Compound  Space group  Theory  Formation energy [eV per atom]
C18H30CoN8O10  P-1  r²SCAN+rVV10  -0.43
K2Ge3Br8  C2/m  r²SCAN+rVV10  -0.98
Ni2MnTa  P4/mmm  r2SCAN meta-GGA  -0.19
Pd2MgY  Fm-3m  r2SCAN meta-GGA  -0.79
C4H8Br4STe  P-1  r²SCAN+rVV10  -0.23
Pt6Ni5Co  Immm  r2SCAN meta-GGA  -0.14
GaZn2Zr3  Cmmm  r2SCAN meta-GGA  -0.40
AuAg2F  P4/mmm  r2SCAN meta-GGA  -0.64